First-principles data

## Cr$_{3}$KO$_{8}$ [C2/m], +1% [001] uniaxial strain
GGA-PBE results
highest spin moment of any atom: 2.660 μ_B

## Rb2TlCr3F12 [R-3m]
r²SCAN results
highest spin moment of any atom: 2.860 μ_B

## MnNaK$_{4}$O$_{4}$ [Pmmn]
r²SCAN results
highest spin moment of any atom: 3.600 μ_B

## Al$_{3}$GaCuMgO$_{8}$ [R3m]
GGA-PBEsol results
highest spin moment of any atom: 0.604 μ_B

## CoReB [Pnma]
GGA-PBE results
highest spin moment of any atom: 0.000 μ_B

## Co$_{3}$LaSr$_{2}$O$_{7}$ [P2]
r²SCAN results
highest spin moment of any atom: 2.470 μ_B

## Na5Ni9O16 [P2/m]
PBE+U results
highest spin moment of any atom: 1.760 μ_B

## MnRb$_{2}$Se$_{2}$ [Ibam], (100)-plane biaxial strain: -1.2%
AM05 results
highest spin moment of any atom: 4.391 μ_B